DFT results

Task: estimate the r2SCAN result for a neutral V_Ti center (site 4 of 4) in Ti3Te5 in P-1 (32-atom cell, Te-rich).
Answer: formation energy E_f 0.2 eV

Task: estimate the r2SCAN+SOC result for a neutral S vacancy in Pb2CdSSe2 in I4mm (30-atom cell, from the pure elements) (remark: doubtful: it includes the strain energy of another functional's geometry).
Answer: formation energy E_f 2.3 eV

Q: What does r2SCAN give for a neutral Cu_i center in SrSiV2O8 in P-3 (36-atom cell, from the pure elements)?
A: The formation energy E_f is 2.3 eV.

Q: What does PET-OMat-S (machine-learned potential) give for a neutral Vac_Ti center in TiVMoCo in F-43m (32-atom cell, from the pure elements)?
A: The formation energy E_f is 3.2 eV.

Task: estimate the r2SCAN result for a neutral V_Nb center in YNbAsO in P4/nmm (32-atom cell, from the pure elements) (remark: doubtful).
Answer: formation energy E_f 1.3 eV

Task: estimate the r2SCAN result for a neutral V_Pd center in PdAg5Sn2 in P3m1 (32-atom cell, from the pure elements) (remark: doubtful: it includes the strain energy of another functional's geometry).
Answer: formation energy E_f 0.9 eV

Q: What does PBEsol give for a neutral B_i center in TiTaCN in R3m (28-atom cell, from the pure elements)?
A: The formation energy E_f is 3.5 eV.

Q: What does MS1 give for a neutral Mo vacancy in Ta2WMo in F-43m (32-atom cell, from the pure elements)?
A: The formation energy E_f is 4.6 eV.